{"formula": "α-GaN", "case": "Mn_{Ga}-V_{Ga} complex, net spin 3 μB at charge -2 and 4 μB at charge -3", "xc": "DD-r2SCAN", "remark": "such values missed their lab check", "free-to-bound emission linewidth at 0 K (hole capture in charge state -3) [eV]": 0.38}
{"formula": "gas-phase reaction SnH3(iPr) → SnH4 + propene", "xc": "ωB97M(2)//PBE0-D3(BJ)", "remark": "not checked against measurements", "ΔH‡_298K for a single step [kJ mol⁻¹]": 352.3}
{"formula": "amorphous Al2O3 with 7.2 F per nm²", "case": "reaction AlH3* → Al vacancy + AlH3(g) at a top Al atom (originally bonded to 2 O and 2 F), 1.11 nm² cell", "xc": "HSE06-D3(BJ)//r2SCAN+rVV10", "remark": "not checked against measurements; a state may be metastable; one patch of a glass that a learned potential made; the surface is metastable, as it has a lower form", "energy cost of releasing the etch product from the surface into the gas phase [eV]": 2.11}
{"formula": "amorphous 1:3:6 indium-gallium-zinc oxide", "case": "Ga atom (bonded to 4 O; 3.54 Å from the defect) at an O vacancy (charge 0; the missing O was bonded to 1 In, 1 Ga and 1 Zn; nearest metals Ga at 1.7 Å, In at 1.8 Å, Zn at 2.5 Å, Zn at 3.3 Å and Zn at 3.5 Å)", "xc": "HSE06 on r2SCAN geometries", "remark": "such values missed their lab check; a learned potential made the glass", "⁷¹Ga C_Q [MHz]": 15.5}
{"formula": "Ru(C2H5)Cp(CO)2 adsorbed on Ru(10-11)", "xc": "optB88-vdW//rev-vdW-DF2", "remark": "the same calculation in rev-vdW-DF2 missed its lab check on binding energies; some starts fell apart, so it may be short-lived", "adsorption free energy in the harmonic approximation at 200 °C and 10 Pa [eV]": -1.65, "adsorption free energy in the harmonic approximation at 300 °C and 10 Pa [eV]": -1.33, "adsorption free energy in the harmonic approximation at 400 °C and 10 Pa [eV]": -1.01}
{"formula": "bare NiSi(010), in the setting Pnma, whose b is the shortest axis", "case": "Al atom (bonded to 3 C, and to 2 Ni of the surface) of intact adsorbed AlEt3, coverage 0.89 per nm²", "xc": "PBEsol ΔSCF on r2SCAN+rVV10 geometries", "remark": "its lab check passed, but had no case like this; the thin slab distorts; the surface is metastable, as it has a lower form; its calibration, in a metal, may not carry over; at best metastable, as a reacted form is lower", "Al 2p3/2 core-electron binding energy (CEBE) from EF on a scale anchored to one measured line [eV]": 72.27}
{"formula": "the reaction HCl* + O* → OH* + Cl* on Si-terminated IrSi(011) (axes b < a < c)", "xc": "RPBE//rev-vdW-DF2", "remark": "not checked against measurements", "ΔE_rxn (species adsorbed separately) [eV]": -2.53}
{"formula": "(101) face of alpha-cristobalite (SiO₂) bearing 4.9 fluorine atoms per square nanometer", "case": "N atom (bonded to 2 C and Si, and to Si of the surface) of intact adsorbed SiMe3(NMe2), coverage 0.61 per nm²", "xc": "r2SCAN+rVV10", "N-C bond distance [Å]": 1.49, "N-Si bond distance [Å]": 1.85, "N–Si bond length to the surface [Å]": 2.07, "perpendicular height above the outermost heavy atom of the adsorbate-free substrate [Å]": 0.6}
{"formula": "dicobalt hexacarbonyl tert-butylacetylene adsorbed on 4H-SiC(0001), with one OH on each top Si atom", "case": "coverage 0.56 per nm², intact", "xc": "RPBE-D3//r2SCAN+rVV10", "remark": "not checked against measurements; an idealized termination", "adsorbate binding energy Eb (more negative = stronger binding) [eV]": -0.77}
{"formula": "gas-phase reaction Y(NEt2)3 → YH(NEt2)2 + EtN=CHMe", "xc": "r2SCAN-D4//PBE0-D3(BJ)", "remark": "not checked against measurements", "reaction enthalpy change, ΔH_rxn (298 K) [kJ mol⁻¹]": 186.8}
{"formula": "SiH₃Br* dissociation to SiH₃* + Br* at the (111) surface of molybdenum", "xc": "optB88-vdW//rev-vdW-DF2", "remark": "not checked against measurements", "ΔE_rxn (species adsorbed separately) [eV]": -2.04}
{"formula": "gaseous Ga(OiPr)⁺", "case": "doublet, cation of: isopropoxogallium", "xc": "ωB97X-D3(BJ)", "Hirshfeld atomic charge of Ga [e]": 0.81, "q_Hirshfeld(OiPr) [e]": 0.19, "unpaired spin population on gallium from Hirshfeld analysis": 0.48, "Hirshfeld spin population summed over the atoms of the isopropoxido ligand": 0.52}
{"formula": "single Ir adatom on suspended graphene with one C vacancy, biaxially stretched by 6%", "xc": "r2SCAN+rVV10", "remark": "not checked against measurements; leaving the opening costs more", "barrier to cross the sheet from its landing position [eV]": 1.08}
{"formula": "In₅Bi₃", "sg": "I4/mcm", "case": "r2SCAN structure", "xc": "r2SCAN+SOC", "remark": "without dispersion, so weakly bound layers or chains may lie too far apart", "ballistic-limit conductance per cross-sectional area, current crossing the (001) plane [×10¹⁵ S/m²]": 0.213, "ballistic-limit conductance per cross-sectional area, current crossing the (100) plane [×10¹⁵ S/m²]": 0.254, "ballistic-limit conductance per cross-sectional area, current crossing the (110) plane [×10¹⁵ S/m²]": 0.258, "ballistic-limit conductance per cross-sectional area, current crossing the (101) plane [×10¹⁵ S/m²]": 0.246, "ballistic-limit conductance per cross-sectional area, current crossing the (111) plane [×10¹⁵ S/m²]": 0.251}
{"formula": "clean Cu(111) compared with amorphous SiO₂ with an OH density of 4.1 nm⁻²", "case": "initial uptake of trichloro(cyclopentadienyl)hafnium after the inhibitor aniline (100 Pa; a layer with a one-molecule gap in each cell wherever it stays), precursor at 10 Pa", "xc": "transition-state theory on r2SCAN+rVV10 (no better than guessing on published processes)", "remark": "this method missed its lab check on sticking probabilities; first steps on ideal surfaces, not a film's selectivity; one patch of a glass that a learned potential made; the limits are for a further step that takes 1 s or no time; the slab has a lower form; this approach missed its lab check on selectivity; uptake on Cu(111) may be too low; uptake on SiO2 may be too low", "lower estimate of log10 of the relative uptake rate, Cu(111) vs. SiO₂, at T = 350 °C": -4.8, "log10(uptake rate on Cu(111) / uptake rate on SiO₂) at 350 °C, upper limit": 2.8}
{"formula": "H-terminated Si(001)-(2×1)", "case": "reaction GaCH3(g) + H* → GaH(CH3)* (insertion in a surface bond) at a surface Ge atom next to Si, 2.36 nm² cell", "xc": "transition-state theory on HSE06-D3(BJ)//r2SCAN+rVV10 with a ωB97M-V cluster correction", "remark": "not checked against measurements", "base-10 logarithm of the forward reaction rate (s⁻¹ per vacant site) for the gaseous reactant at 1 Torr and 400 °C": -3.0, "base-10 logarithm of the forward reaction rate (s⁻¹ per vacant site) for the gaseous reactant at 1 Torr and 600 °C": -1.6, "base-10 logarithm of the forward reaction rate (s⁻¹ per vacant site) for the gaseous reactant at 1 Torr and 800 °C": -0.6, "base-10 logarithm of the forward reaction rate (s⁻¹ per vacant site) for the gaseous reactant at 1 Torr and 1000 °C": 0.0, "log10 of the first-order rate constant in s⁻¹ for barrier crossing from the adsorbed state at 400 °C": 3.4, "log10 of the first-order rate constant in s⁻¹ for barrier crossing from the adsorbed state at 600 °C": 5.4}